DFT results

the Bethe-Salpeter equation (on r2SCAN's bands, from HSE06's gap) run on alpha-Zn2V2O7, gap: HSE06 finished: energy of the lowest optically active exciton (with E_g from HSE06) = 3.02 eV
r2SCAN run on Cr5Si (space group Cmmm), (001) surface finished: surface energy = 2.25 J/m2